Calculated properties

Pt₂IrCo (R3m) / r²SCAN / resistivity times mean free path along worst axis: 23.2 ×10⁻¹⁶ Ω m²